Computed values

[r²SCAN] O vacancy in a TiN(001)/monoclinic HfO2(010)/TiN(001) stack, in the m-HfO2 dielectric, 9.9 Å from the terminating plane of the electrode at interface 1, first shell of 3 Hf, density per area 9.4×10¹³ cm⁻² (remark: one site in one model; not checked against measurements): E_f at the electrode's EF (O2 molecule reference) = 6.82 eV, scavenging energy to move this site's O into the electrode (negative if favourable), on an inner site of the electrode's N, which is pushed towards the interface or into it = 6.91 eV, gettering energy of this site's O at pre-existing N vacancies in the electrode (negative = favorable) = 2.25 eV, interface segregation energy of O from this site, nearer interface (negative if favourable) = 0.70 eV